Simulation summary

compound & symmetry & method & alloy formation enthalpy from the R3c parent compounds NaTaO$_{3}$ and NaNbO$_{3}$ [meV atom⁻¹] \\
\hline
Na$_{2}$TaNbO$_{6}$ & R3, #146 & RPA@r2SCAN & 2.869 \\